Calculated properties

Formula, Symmetry, Case, Method, Remark, Result
monoclinic Ti₆O₇, "C2/m, no. 12", -, r2SCAN+D3(BJ)-ATM, -, density of electronic states g(E) within roughly 0.4 eV on either side of the Fermi level 0.386 states/eV per atom
orthorhombic VPd(100) slab, "Pnma, no. 62", 13.8 Å thin film, SevenNet-l3i5 (machine-learned potential), -, E_surf 1.34 J/m²
tetragonal Ti₃Ru₂(110) slab, "P4/mmm, no. 123", 8.6 Å thin film, r2SCAN, -, electron work function 4.41 eV
trigonal Rh₂Pt(0001) slab, "P-3m1, no. 164", 19.9 Å thin film, HSE06, doubtful: it includes the strain energy of another functional's geometry, E_surf 2.54 J/m²